Simulation summary

Q: What does r2SCAN+rVV10 give for H2 adsorbed on Ge(100)-(2×1), with one OH and one H on each dimer, and every OH on the same side of the row (coverage 0.78 per nm², intact)?
A: The shortest nonbonded distance from adsorbate H to surface O is 2.48 Å and the largest change in H-H bond length on adsorption is 0.006 Å.